compound  symmetry  system  theory  remark  result
cubic AlIr  Pm-3m, no. 221  Ge_Ir  PBEsol on r2SCAN geometries  not checked against measurements  solution energy (against bulk Ge and bulk Ir) 3.07 eV
amorphous oxide of In and Zn in the atomic ratio 1:2  -  O atom (bonded to 3 In and 1 Zn; 2.76 Å from the defect) at interstitial H (charge -1; as H on metal; nearest metals Zn at 1.6 Å, Zn at 1.8 Å, Zn at 2.5 Å, In at 2.9 Å and Zn at 3.3 Å)  LAK on r2SCAN geometries  such values missed their lab check; a learned potential made the glass; usually not the lowest form at this charge  quadrupole coupling C_Q of ¹⁷O -2.08 MHz
amorphous oxide of In and Ga in the atomic ratio 1:2  -  Ga atom (neighbours O at 1.86, 1.88, 1.89 and 1.89 Å; H at 2.06 Å; nearest metal Ga at 3.13 Å; 2.06 Å from the defect) at an O vacancy with one H 3.7 Å away (charge 0; as H on metal; the missing O was bonded to 3 Ga; the metals nearest to the vacant site are Ga at 1.8 Å, Ga at 1.9 Å, In at 2.7 Å, Ga at 2.9 Å and Ga at 3.8 Å)  r2SCAN meta-GGA  not checked against measurements; a learned potential made the glass; this method's Ga and In couplings were 30 to 70% too small in two measured radicals; the isotropic part lacks core polarization; this form is never the stable one in HSE06  isotropic ⁶⁹Ga hyperfine coupling 175 MHz; principal ⁶⁹Ga hyperfine value (smallest in size) 169 MHz; principal ⁶⁹Ga hyperfine value (middle in size) 169 MHz; principal ⁶⁹Ga hyperfine value (largest in size) 186 MHz
adsorbate-free Cu(111)  -  band of the bend of CH bonded to two C and Ru (mixed with the C-C stretch of CH bonded to two C and Ru; the 4th highest in wavenumber of 6 such; 2 modes per cell) at the reacting site after the step RuCp2 → Ru(C5H5)* + C5H5*, 0.9 nm² surface cell  DFT (PBEsol)  not checked against measurements; the product may have lower forms  infrared intensity (per cell, field normal to the surface) 0.7 km/mol
Ru substituting for Sc at the coincidence interface of Al3Sc(111) with N-terminated WC-type TaN(0001)  -  areal solute density 1/0.87 nm⁻², commensurate 1:4 surface cells, θ = 0°, ε(TaN) = -1.6%, -1.6%  RPBE  not checked against measurements; an idealized interface, with no sites tried inside the TaN  segregation energy from a substitutional site in bulk Al3Sc (negative if bound) (most stable site) -0.36 eV
an intermediate of the gas-phase ligand exchange Hf(N(CH3)2)3Cp + BH3 → HfH(N(CH3)2)2Cp + BH2N(CH3)2  -  singlet, with both the old and the new bonds  r2SCAN-D4//ωB97X-D3(BJ)  not checked against measurements  enthalpy at 298 K relative to the separated reactants -194.3 kJ/mol
grain boundary diffusion of Ru along the Σ5 (310)[001] symmetric tilt grain boundary in fcc Rh  -  -  RPBE  the same calculation in r2SCAN missed its lab check  energy of the substitutional Ru above the most stable state of Ru there 0.00 eV; energy of the pair of substitutional Ru and a vacancy on Rh sites above the most stable state of Ru there 1.30 eV; energy of the Ru interstitial or interstitialcy above the most stable state of Ru there 1.03 eV
CoSi2  Fm-3m  randomly placed interstitial C atoms, 12.1 per 100 lattice sites, begun on the site that a DFT search chose, begun with parallel moments  DFT (PBEsol)  the interstitials may not be on their most stable site; many defects may have changed form on relaxing; some light atoms bonded to each other; not fully relaxed  density 4.86 g/cm³; volume change from the perfect crystal with as many sites (uncertain by 0.5 points or more) 8.6 %
polar Pca2₁ Hf0.5Zr0.5O2 with cation-site fractions of 6.25% La and 6.25% Ta  -  ε = -2% (biaxial), (001) film, Hf14Zr14La2Ta2O64 SQS supercell, uniform P reversal, spacer and polar layers trading places  HSE06 on r2SCAN+rVV10 geometries  -  calculated band gap (at the transition state) 5.4 eV
2×2 Si(111) (adatoms plus rest atoms), clean  -  etch step Br2(g) → 2 Br (each on 1 Si), with the surface's Si-Si and Si-Si and Si-Si parted, and Si-Si formed (Br2 breaking its Br-Br bond), 1.54 nm² supercell  r2SCAN+rVV10  -  zero-point correction to the reaction energy (from the separated reactants to the product) 0.02 eV
oxygen vacancy with incorporated nitrogen near the interface between amorphous HfO2 and the amorphous In2O3 beneath it  -  5.4 Å into the a-HfO2 from interface 1  HSE06 hybrid DFT  one site in one model; shallow levels aren't counted; the passivant doesn't stay bonded at the defect; the defect moves or rebonds away from this site; a nearby site is lower; a lower state of another sort isn't counted; includes a wider rearrangement of the stack; a more oxidized form may be more stable  stable charge with the Fermi level at the VBM of amorphous In2O3 5 e
monoclinic HfO2  P21/c, no. 14  (N_O + Nb_Hf) complex, charge +1, spin 1/2, on the O site with 3 Hf at a mean 2.08 Å, about C1 symmetry, nucleus: Hf with 6 O at 2.04 to 2.24 Å and 1 N at 2.17 Å, 2.17 Å from the atom with the most spin  r2SCAN on HSE06 geometries  hardly checked against measurements for such a metal; this charge is never the stable one; the isotropic part lacks core polarization  isotropic ¹⁷⁷Hf hyperfine coupling a -20.4 MHz; axial ¹⁷⁷Hf hyperfine coupling b (A∥ = a + 2b) 1.07 MHz
cubic Y2O3  -  (Ge_Y + Ge_Y) complex, charge -1, spin 1/2, on the Y site with 6 O at a mean 2.28 Å and the Y site with 6 O at a mean 2.28 Å, about C1 symmetry, nucleus: O with 1 Ge at 1.84 Å and 3 Y at 2.35 to 2.44 Å, 1.84 Å from the atom with the most spin  r2SCAN on HSE06 geometries  this charge is never the stable one  quadrupole coupling eQVzz/h of ¹⁷O -4.30 MHz; net spin on the atom (in its Voronoi cell) 0.083 electrons
Si dangling bond (backed by two O and one Si) with P in place of the Si near the interface of SiO2 on Si(111)  -  1.4 Å into the a-SiO2 from interface 1  HISS  one site in one model; shallow levels aren't counted  stable charge across the gap of Si 0.00 e
wurtzite AlN  P63mc  interstitial N, charge 0, Cs symmetry, atom: the defect's N, with 1 N and 3 Al as neighbours  r2SCAN meta-GGA  -  on-site force constant (stiffest axis, with all other atoms held) 40.8 eV/Å²; on-site force constant (middle axis, with all other atoms held) 25.2 eV/Å²; on-site force constant (softest axis, with all other atoms held) 9.77 eV/Å²
β-Ga2O3  C2/m, no. 12  (In_Ga + V_Ga) complex, charge -2, spin 1/2, on the Ga site with 4 O at a mean 1.84 Å and the Ga site with 6 O at a mean 2.00 Å, about Cs symmetry, nucleus: O with 2 Ga at 1.97 to 1.98 Å, with the most spin  DD-PBE0 on HSE06 geometries  -  isotropic ¹⁷O hyperfine coupling a -48.1 MHz; axial ¹⁷O hyperfine coupling b (A∥ = a + 2b) -136 MHz; quadrupole coupling eQVzz/h of ¹⁷O -14.8 MHz; net spin on the atom (in its Voronoi cell) 0.934 electrons